## an extra Bi atom in amorphous TiB2, relaxed from the largest voids, mean over sites
RPBE on r2SCAN geometries results
remark: not checked against measurements; a learned potential made the glass; the glass settled further at some sites; an estimate, as the glass settled further at some sites
solution energy (against bulk Bi): 2.77 eV

## interstitial Ni in amorphous As₂Se₃, +2 charge state, Fermi level at the middle of the gap, averaged over supercells using the most stable site in each
r2SCAN+rVV10 on r2SCAN geometries results
remark: not checked against measurements; a learned potential made the glass; the guest binds to a flaw of the glass in some cells
solution energy (against bulk Ni): 0.74 eV
solution energy (against a free Ni atom): -4.11 eV

## cubic RhAl [Pm3̄m, No. 221], P at an interstitial site (Pᵢ), most stable position, P coordination: 2 Al + 4 Rh, P source: P2(g)
RPBE on rescaled r2SCAN geometries results
remark: not checked against measurements; the small cell strains the interstitial, raising its energy
solution energy (without zero-point energy): 4.44 eV
solution energy (with zero-point energy from r2SCAN): 4.50 eV

## IrO2 [P42/mnm], Sn on O's site, rich limits set by the pure elements or spontaneous vacancies, ignoring other compounds
PBEsol on r2SCAN geometries results
remark: not checked against measurements
solution energy (Ir-rich, Sn from bulk Sn): 5.31 eV
solution energy (O-rich, Sn from bulk Sn): 6.63 eV

## hexagonal Ti [P6₃/mmc, No. 194], substitutional Be dopant (Be(Ti))
RPBE on r2SCAN geometries results
remark: not checked against measurements
solution energy (against bulk Be): 0.32 eV

## orthorhombic TiSi₂ [Cmcm, No. 63], Re at the Ti position (Re(Ti)), Δμ_i ≤ 0 and vacancy E_f ≥ 0 as the only bounds on the rich limits, no limits from other compounds
RPBE on r2SCAN geometries results
remark: not checked against measurements
solution energy (Ti-rich, Re from bulk Re): 2.07 eV
solution energy (Si-rich, Re from bulk Re): 0.69 eV

## hexagonal zirconium boride [P6/mmm], Zn atom occupying a B lattice site
r2SCAN meta-GGA results
remark: not checked against measurements; may not be converged with the cell's size
solution energy (against bulk Zn and bulk B): 2.77 eV

## non-crystalline SnO₂, one triplet O2 molecule, lowest-energy site in one cell, centered 1.83 Å from the nearest atom of the pristine glass, shortest O–O contact 2.38 Å
rev-vdW-DF2 on r2SCAN+rVV10 geometries results
remark: not checked against measurements; a learned potential made the glass; the search can miss sites where the gas takes an electron or reacts
solution energy (from the free gas, negative if bound): 1.82 eV

## one Ba interstitial in porous carbon-doped oxide (SiCOH) with a methyl-to-Si ratio of 2/3, +1 charge state, Fermi level at the middle of the gap, averaged over supercells using the most stable site in each
PBEsol on r2SCAN geometries results
remark: not checked against measurements; the glass is a bond-switching model
solution energy (against bulk Ba): -0.47 eV
solution energy (against a free Ba atom): -2.58 eV

## Mo3Al [Pm-3n], Nb on Al's site
r2SCAN meta-GGA results
remark: not checked against measurements
solution energy (against bulk Nb and bulk Al): 1.75 eV

## Au [Fm-3m], Al on Au's site
RPBE on r2SCAN geometries results
remark: not checked against measurements
solution energy (against bulk Al): -0.75 eV

## cubic ZrC [Fm3̄m, No. 225], Hf at the Zr position (Hf(Zr))
r2SCAN meta-GGA results
remark: not checked against measurements
solution energy (against bulk Hf and bulk Zr): -0.13 eV

## interstitial K in amorphous Ru₄₆W₂₈N₂₆, initially placed in the largest voids and relaxed, averaged over sites
RPBE on r2SCAN geometries results
remark: not checked against measurements; a learned potential made the glass
solution energy (against bulk K): 1.61 eV

## interstitial Be in amorphous W₃₉Si₂₃N₃₈, initially placed in the largest voids and relaxed, averaged over sites
PBEsol on r2SCAN geometries results
remark: not checked against measurements; a learned potential made the glass; the glass settled further at some sites
solution energy (against bulk Be): -0.89 eV

## cubic PtAl₂ [Fm3̄m, No. 225], Co at the Pt position (Co(Pt)), Δμ_i ≤ 0 and vacancy E_f ≥ 0 as the only bounds on the rich limits, no limits from other compounds
r2SCAN meta-GGA results
remark: not checked against measurements
solution energy (Pt-rich, Co from bulk Co): 2.37 eV
solution energy (Al-rich, Co from bulk Co): -0.53 eV

## orthorhombic ZrSi₂ [Cmcm, No. 63], Na at the Zr position (Na(Zr))
optB86b-vdW on r2SCAN geometries results
remark: not checked against measurements
solution energy (against bulk Na and bulk Zr): 3.27 eV

## cubic TiN [Fm3̄m, No. 225], Cd at an interstitial site (Cdᵢ)
r2SCAN meta-GGA results
remark: not checked against measurements; it pushes an atom of Ti off its site
solution energy (against bulk Cd): 14.32 eV

## Ta2AlC [P63/mmc], Fe on Ta's site
PBEsol on r2SCAN geometries results
remark: not checked against measurements
solution energy (against bulk Fe and bulk Ta): 1.96 eV

## cubic HfC [Fm3̄m, No. 225], Os at an interstitial site (Osᵢ)
optB86b-vdW on r2SCAN geometries results
remark: not checked against measurements
solution energy (against bulk Os): 9.51 eV

## interstitial Ag in amorphous Si₃N₄, -1 charge state, Fermi level at the middle of the gap, averaged over supercells using the most stable site in each
r2SCAN+rVV10 on r2SCAN geometries results
remark: not checked against measurements; a learned potential made the glass; the guest binds to a flaw of the glass in some cells
solution energy (against bulk Ag): 1.80 eV
solution energy (against a free Ag atom): -1.37 eV

## hexagonal TaB₂ [P6/mmm, No. 191], Be at the Ta position (Be(Ta))
PBEsol on r2SCAN geometries results
remark: not checked against measurements
solution energy (against bulk Be and bulk Ta): 2.05 eV

## hexagonal NbSi₂ [P6₂22, No. 180], Mg at an interstitial site (Mgᵢ)
r2SCAN meta-GGA results
remark: not checked against measurements; it pushes an atom of Si off its site
solution energy (against bulk Mg): 4.41 eV

## one Mg atom inserted into an a-C:H network containing 36% hydrogen, +2 charge state, Fermi level at the middle of the gap, averaged over supercells using the most stable site in each
r2SCAN+rVV10 on r2SCAN geometries results
remark: not checked against measurements; the glass is a bond-switching model; charge or spin leaves the guest in some cells
solution energy (against bulk Mg): 3.12 eV
solution energy (against a free Mg atom): 1.31 eV

## tetragonal Ti₂N [P4₂/mnm, No. 136], Cl at an interstitial site (Clᵢ), preferred site, Cl from HCl with H₂ evolution
PBEsol on rescaled r2SCAN geometries results
remark: not checked against measurements; the lowest interstitial has a host atom off its site, which may take a high barrier to reach; in the undisturbed crystal it would dissolve less, bind to vacancies more strongly and perhaps move faster
solution energy (without zero-point energy): 2.23 eV
solution energy (with zero-point energy from r2SCAN): 2.26 eV